{"formula": "Ba2(O2)F2", "sg": "C2/m", "xc": "diffusion Monte Carlo on cohesion (with LDA's fixed nodes)", "cohesive energy by diffusion Monte Carlo [eV per atom]": 4.96}
{"formula": "As2TeSe2", "sg": "P21/c", "xc": "diffusion Monte Carlo on cohesion (with LDA's fixed nodes)", "cohesive energy by diffusion Monte Carlo [eV per atom]": 2.69}
{"formula": "Li2BaSiTe4", "sg": "I-42m", "xc": "diffusion Monte Carlo on cohesion (with LDA's fixed nodes)", "cohesive energy by diffusion Monte Carlo [eV per atom]": 3.51}
{"formula": "wurtzite-derived Mg2PN3", "xc": "diffusion Monte Carlo on cohesion (with LDA's fixed nodes)", "cohesive energy by diffusion Monte Carlo [eV per atom]": 4.63}
{"formula": "Ba3SrI8", "sg": "I4/mmm", "xc": "diffusion Monte Carlo on cohesion (with LDA's fixed nodes)", "cohesive energy by diffusion Monte Carlo [eV per atom]": 3.59}
{"formula": "Sr3P14", "sg": "P21/c", "xc": "diffusion Monte Carlo on cohesion (with LDA's fixed nodes)", "cohesive energy by diffusion Monte Carlo [eV per atom]": 3.58}
{"formula": "zinc-blende aluminium antimonide", "xc": "diffusion Monte Carlo on cohesion (with LDA's fixed nodes)", "cohesive energy by diffusion Monte Carlo [eV per atom]": 3.35, "experiment": "cohesive energy 652 kJ/mol (heats of formation)"}
{"formula": "Al2TeSe2", "sg": "I4_1md", "xc": "diffusion Monte Carlo on cohesion (with LDA's fixed nodes)", "cohesive energy by diffusion Monte Carlo [eV per atom]": 3.84}
{"formula": "Li4ScF7", "sg": "F-43m", "xc": "diffusion Monte Carlo on cohesion (with LDA's fixed nodes)", "cohesive energy by diffusion Monte Carlo [eV per atom]": 4.935}
{"formula": "Ba2SeO5", "sg": "I4mm", "xc": "diffusion Monte Carlo on cohesion (with LDA's fixed nodes)", "cohesive energy by diffusion Monte Carlo [eV per atom]": 4.58}
{"formula": "anticotunnite disodium sulfide", "xc": "diffusion Monte Carlo on cohesion (with LDA's fixed nodes)", "cohesive energy by diffusion Monte Carlo [eV per atom]": 2.96, "experiment": "Na2S (Fm-3m): cohesive energy 2.94 eV per atom (heats of formation)"}
{"formula": "Sr2Se3", "sg": "P-1", "xc": "diffusion Monte Carlo on cohesion (with LDA's fixed nodes)", "cohesive energy by diffusion Monte Carlo [eV per atom]": 4.03}
{"formula": "cubic Y2O3", "sg": "Ia-3", "xc": "diffusion Monte Carlo on cohesion (with LDA's fixed nodes)", "cohesive energy by diffusion Monte Carlo [eV per atom]": 7.34, "experiment": "cohesive energy 7.2726 eV per atom (cubic, 0 K)"}
{"formula": "Li2BeCl4", "sg": "Pnma", "xc": "diffusion Monte Carlo on cohesion (with LDA's fixed nodes)", "cohesive energy by diffusion Monte Carlo [eV per atom]": 3.641}
{"formula": "CsAlS2", "sg": "C2/c", "xc": "diffusion Monte Carlo on cohesion (with LDA's fixed nodes)", "cohesive energy by diffusion Monte Carlo [eV per atom]": 4.14}
{"formula": "Ca2ZrO4", "sg": "Pbam", "xc": "diffusion Monte Carlo on cohesion (with LDA's fixed nodes)", "cohesive energy by diffusion Monte Carlo [eV per atom]": 6.53}